{"formula": "the reaction CH3CH2OH* → CH3CH2O* + H* on Mo(110) precovered with 1.7 C6H6 per nm²", "case": "1.75 nm² cell", "xc": "RPBE//rev-vdW-DF2", "remark": "the clean surface's cell may differ in width", "ΔE_TS relative to the clean surface (gas-phase reference for both) [eV]": 0.24}
{"formula": "the reaction SiHCl3* → SiHCl2* + Cl* on Ru/Si-terminated CsCl-type RuSi(110) precovered with 14.4 Si per nm²", "case": "0.97 nm² cell", "xc": "RPBE//rev-vdW-DF2", "remark": "the surface itself rearranges; it binds differently on the clean surface; the clean surface's value is doubtful", "ΔE_TS relative to the clean surface (gas-phase reference for both) [eV]": -0.29}
{"formula": "the reaction Ir(C2H4)2(Cp)* → Ir(C2H4)(Cp)* + C2H4* on Ir(111) precovered with 1.9 (Cp) per nm²", "case": "1.61 nm² cell", "xc": "RPBE//rev-vdW-DF2", "remark": "the layer has a lower arrangement that the search missed; the barrier may be too high, as the path starts above the reactants' lowest state; it binds differently on the clean surface; the clean surface's value is doubtful", "ΔE_TS relative to the clean surface (gas-phase reference for both) [eV]": 0.92}
{"formula": "CH3CH2I* → C2H5* + I* on Ru(0001) at an hfac precoverage of 1.3 nm⁻²", "case": "1.59 nm² cell, hfac: hexafluoroacetylacetonate", "xc": "optB88-vdW//rev-vdW-DF2", "remark": "the same calculation in rev-vdW-DF2 missed its lab check on clean surfaces' barriers; the clean surface's cell may differ in width; further bonds break past the saddle", "ΔE_TS relative to the clean surface (gas-phase reference for both) [eV]": -0.26}